1. single copper adatom on copper (100) with a quarter-monolayer sulfur coverage: RPBE (remark: not checked against measurements; the added element's arrangement is assumed) hopping barrier along the easiest diffusion direction 0.699 eV
2. single molybdenum adatom on tungsten (110) subjected to 1.5% in-plane biaxial compression: DFT (PBEsol) (remark: not checked against measurements) hopping barrier along the easiest diffusion direction 0.799 eV
3. isolated copper adatom on the (110) surface of molybdenum subjected to 1.5% tensile biaxial strain: DFT (PBEsol) (remark: not checked against measurements) hopping barrier along the easiest diffusion direction 0.279 eV
4. single Co adatom on 1 ML pseudomorphic Ni/Ru(0001): r²SCAN+rVV10 (remark: not checked against measurements; it's partly embedded in the top layer; the added element's arrangement is assumed) hopping barrier along the easiest diffusion direction 0.207 eV, adatom–substrate atom exchange barrier 0.415 eV
5. isolated Ir adatom on Ir(111) with 0.25 ML of Ta substituted into the surface layer: DFT (PBEsol) (remark: not checked against measurements; the added element's arrangement is assumed) hopping barrier along the easiest diffusion direction 0.629 eV